Calculated properties

## BiNiPbF (P4/nmm, no. 129), +1.5% strain along the [001] axis, no transverse cell relaxation
LDA results
calculated electronic band gap: 0.00 eV

## Fe3CoMn2 (C2/m)
PBEsol results
remark: doubtful
V/N: 10.4 Å³ per atom